Co4 Ga2 Mg1 V1 [P4/mmm] by GGA-PBEsol => formation energy from the elements -0.26 eV per atom
IrPtCu2Al2 [Fmm2] by rSCAN (remark: doubtful: it includes the strain energy of another functional's geometry) => formation energy from the elements -0.18 eV per atom
Cl6 Cs1 P1 [F-43m] by HSE => formation energy from the elements -1.02 eV per atom
Al2 Cu3 Ta1 [P63/mmc] by PET-OMAD-S (machine-learned potential) => formation energy from the elements -0.18 eV per atom
As1 C1 Nb1 Zr1 [P3m1] by r²SCAN-L (remark: doubtful: it includes the strain energy of another functional's geometry) => formation energy from the elements -0.93 eV per atom
C5 Ge6 Si5 [Cm] by OFR2 (remark: doubtful: it includes the strain energy of another functional's geometry) => formation energy from the elements 0.48 eV per atom
ordered SnSe0.5S1.5 [Pmc21] by LDA => formation energy from the elements -0.32 eV per atom
Bi2 Cd4 O1 [I4/mmm] by MACE-MPA-0 (machine-learned potential) => formation energy from the elements -0.21 eV per atom